Simulation summary

MgO, substitutional Pb impurity at the Mg site (Pb$_\text{Mg}$), charge +1, spin 1/2, about Oh symmetry, nucleus: Mg with 6 O at 2.03 to 2.11 Å, 4.27 Å from the atom with the most spin, mean of 6 alike by PBEsol on HSE06 geometries (remark: the isotropic part lacks core polarization) -> isotropic hyperfine constant a(²⁵Mg) -4.65 MHz, axial component b of the ²⁵Mg hyperfine tensor (A$_{∥}$ = A$_{iso}$ + 2b) -0.39 MHz